Formula	Symmetry	measured	Theory	Remark	Result
Mg2VSe4F	No. 6	-	r2SCAN+rVV10	the magnetic order is undecided	maximum local magnetic moment 2.33 μ_B; μ0M 0.08 T; absolute spin polarisation at the Fermi level 42 %; min(E_non-FM) − EFM -3 meV per magnetic atom
B2 FeCo	No. 221	ordered moment = 3 μB (B2, for Fe, ordered alloy, approximate value, polarised neutron diffraction), saturation magnetisation = 2.433 T (wairauite)	r²SCAN	-	maximum local magnetic moment 3.09 μ_B; μ0M 2.46 T; absolute spin polarisation at the Fermi level 18 %; min(E_non-FM) − EFM 339 meV per magnetic atom
LiFe3Mo2O8	No. 12	-	r2SCAN+U	-	maximum local magnetic moment 3.93 μ_B; μ0M 0.00 T; min(E_non-FM) − EFM -275 meV per magnetic atom
MnFe2O4 (manganous ferrite)	No. 7	MnFe2O4 (spinel, Fd-3m): ordered moment = 4.6 μB (for Mn, 4.2 K, tetrahedral A site, neutron diffraction), saturation magnetisation = 0.52 T (300 K)	r2SCAN+U	-	maximum local magnetic moment 4.04 μ_B; μ0M 0.00 T; min(E_non-FM) − EFM -268 meV per magnetic atom
CaPd5C3	No. 2	-	r²SCAN	the magnetic order is undecided	maximum local magnetic moment 0.19 μ_B; μ0M 0.02 T; absolute spin polarisation at the Fermi level 9 %; min(E_non-FM) − EFM 0.0 meV per magnetic atom
V5Ru2Pt3	No. 65	-	r²SCAN	-	maximum local magnetic moment 1.34 μ_B; μ0M 0.00 T; absolute spin polarisation at the Fermi level 0.00 %; min(E_non-FM) − EFM -71 meV per magnetic atom
NiPd5In2	No. 123	-	r²SCAN	-	maximum local magnetic moment 0.88 μ_B; μ0M 0.00 T; absolute spin polarisation at the Fermi level 0.00 %; min(E_non-FM) − EFM -65 meV per magnetic atom
LiScCrAs2	No. 62	-	r2SCAN+rVV10	-	maximum local magnetic moment 3.20 μ_B; min(E_non-FM) − EFM -85.3 meV per magnetic atom
K4FeTe3	No. 1	-	r²SCAN	the magnetic order is undecided	maximum local magnetic moment 3.43 μ_B; μ0M 0.04 T; absolute spin polarisation at the Fermi level 100 %; min(E_non-FM) − EFM -7 meV per magnetic atom
Mg2CoSe3	No. 166	-	r2SCAN+rVV10	the magnetic order is undecided	maximum local magnetic moment 2.48 μ_B; μ0M 0.00 T
Y3Ge	No. 11	-	r²SCAN	the magnetic order is undecided	maximum local magnetic moment 0.24 μ_B; μ0M 0.00 T; absolute spin polarisation at the Fermi level 0.00 %; min(E_non-FM) − EFM -2.1 meV per magnetic atom
SrNiAg	No. 11	-	r²SCAN	the magnetic order is undecided	maximum local magnetic moment 0.50 μ_B; μ0M 0.05 T; absolute spin polarisation at the Fermi level 16 %; min(E_non-FM) − EFM 0.0 meV per magnetic atom
Ca2RuO5	No. 14	-	HSE	the magnetic order is undecided	maximum local magnetic moment 1.00 μ_B; μ0M 0.23 T; min(E_non-FM) − EFM 0.0 meV per magnetic atom
Cu4MgO3	Pmm2	-	r²SCAN	the magnetic order is undecided	maximum local magnetic moment 0.60 μ_B; μ0M 0.01 T; absolute spin polarisation at the Fermi level 1 %; min(E_non-FM) − EFM -29 meV per magnetic atom
CoPd2ZrO6	No. 15	-	r2SCAN+U	-	maximum local magnetic moment 2.63 μ_B; μ0M 0.00 T; min(E_non-FM) − EFM -7 meV per magnetic atom
La3PdInS7	No. 173	-	r²SCAN	-	maximum local magnetic moment 0.82 μ_B; μ0M 0.08 T; min(E_non-FM) − EFM 1 meV per magnetic atom
Mn3Co2Ge5	No. 156	-	r²SCAN	the magnetic order is undecided	maximum local magnetic moment 3.66 μ_B; μ0M 0.84 T; absolute spin polarisation at the Fermi level 18 %; min(E_non-FM) − EFM 1 meV per magnetic atom
TiNbNi2	No. 156	-	r²SCAN	the magnetic order is undecided	maximum local magnetic moment 0.62 μ_B; μ0M 0.33 T; absolute spin polarisation at the Fermi level 1 %; min(E_non-FM) − EFM 0.0 meV per magnetic atom
BiNi2AlO6	P-1	-	r2SCAN+U+rVV10	-	maximum local magnetic moment 1.70 μ_B; μ0M 0.00 T; min(E_non-FM) − EFM -14 meV per magnetic atom
RuV2O5	No. 1	-	r2SCAN+U	-	maximum local magnetic moment 1.42 μ_B; μ0M 0.42 T; min(E_non-FM) − EFM 4 meV per magnetic atom
YV6W	No. 2	-	r²SCAN	-	maximum local magnetic moment 1.72 μ_B; μ0M 0.00 T; absolute spin polarisation at the Fermi level 0.00 %
Cu5ScO4	Pc	-	r²SCAN	-	maximum local magnetic moment 0.57 μ_B; μ0M 0.00 T; absolute spin polarisation at the Fermi level 0.00 %; min(E_non-FM) − EFM -55 meV per magnetic atom
SrBiMnFeO5	No. 129	-	r²SCAN	-	maximum local magnetic moment 3.63 μ_B; μ0M 0.00 T; min(E_non-FM) − EFM -308.6 meV per magnetic atom
Cu2TiO4	Imma	-	r2SCAN+U	-	maximum local magnetic moment 0.81 μ_B; μ0M 0.32 T; absolute spin polarisation at the Fermi level 100 %; min(E_non-FM) − EFM 15 meV per magnetic atom
CoInF7	No. 8	-	r2SCAN+U+rVV10	-	maximum local magnetic moment 3.16 μ_B; μ0M 0.00 T; min(E_non-FM) − EFM -36 meV per magnetic atom
Mn2SeS	P-6m2	-	r²SCAN	-	maximum local magnetic moment 4.27 μ_B; μ0M 0.00 T; min(E_non-FM) − EFM -199 meV per magnetic atom
Fe7Ir2	No. 164	-	r²SCAN	-	maximum local magnetic moment 3.06 μ_B; μ0M 2.22 T; absolute spin polarisation at the Fermi level 3 %; min(E_non-FM) − EFM 131 meV per magnetic atom
VOSe	P21/m	-	r2SCAN+rVV10	the magnetic order is undecided	maximum local magnetic moment 0.93 μ_B; μ0M 0.25 T; absolute spin polarisation at the Fermi level 33 %; min(E_non-FM) − EFM 1 meV per magnetic atom
austenite (elemental iron)	-	ordered moment = 0.7 μB (γ, for Fe, neutron diffraction); Fe (fcc, Fm-3m): saturation moment per atom = 2.5 μB (film, metastable fcc, epitaxial, high-spin, lattice constant 3.65 A)	r²SCAN	-	maximum local magnetic moment 2.93 μ_B; μ0M 2.70 T; absolute spin polarisation at the Fermi level 65 %; min(E_non-FM) − EFM 296 meV per magnetic atom
AuCrS2	No. 194	-	HSE	-	maximum local magnetic moment 2.83 μ_B; μ0M 0.00 T; min(E_non-FM) − EFM -5 meV per magnetic atom
YNiO(BO3)	No. 62	-	r2SCAN+U	-	maximum local magnetic moment 1.69 μ_B; μ0M 0.00 T; min(E_non-FM) − EFM -4 meV per magnetic atom
NiGaTe2	No. 122	-	r2SCAN+rVV10	-	maximum local magnetic moment 0.37 μ_B; μ0M 0.06 T; absolute spin polarisation at the Fermi level 26 %; min(E_non-FM) − EFM 5 meV per magnetic atom